## Yb$_3$Si$_5$(10$\bar{1}$0) [P$\bar{6}$2m] deposited on BeO(10$\bar{1}$0) [P6$_3$mc]
r2SCAN+rVV10 results
remark: this method failed a lab check: work of separation
work of separation: 1.17 J/m2

## Cu$_3$Sn(100) [Pmmn] deposited on ZrSe$_2$(0001) [P$\bar{3}$m1]
r2SCAN+rVV10 results
remark: this method failed a lab check: work of separation
work of separation: 0.57 J/m2

## TiH$_2$(112) [I4/mmm] deposited on Si$_2$CN$_4$(100) [Aea2]
r2SCAN+rVV10 results
remark: this method failed a lab check: work of separation
work of separation: 1.65 J/m2

## Au(111) coating on α-MoB-structured WB(112)
r2SCAN+rVV10 results
work of separation: 2.55 J/m2
W$_{ad}$ (capped at 2γ_metal): 2.45 J/m2
wetting angle: 0 deg
interfacial distance: 2.01 angstrom

## TiN(100) [Fm$\bar{3}$m] deposited on Rh$_2$S$_3$(100) [Pbcn]
r2SCAN+rVV10 results
remark: this method failed a lab check: work of separation
work of separation: 1.42 J/m2

## TaB$_2$(10$\bar{1}$2) [P6/mmm] deposited on CdTe(110) [F$\bar{4}$3m]
r2SCAN+rVV10 results
remark: this method failed a lab check: work of separation
work of separation: 1.80 J/m2

## P63/mmc YSF(10-10) on Ibam SiSe2(010)
r2SCAN+rVV10 results
work of separation: 0.22 J/m2
shortest interfacial contact distance: 2.81 angstrom
interface dipole (ID): 0.15 eV

## Mo(110) coating on TiO2-ended cubic perovskite-structured SrTiO$_3$(001)
r2SCAN+rVV10 results
remark: this method failed a lab check: a work of adhesion's change between two substrates
work of separation: 2.17 J/m2
W$_{ad}$ (capped at 2γ_metal): 2.17 J/m2
wetting angle: 111 deg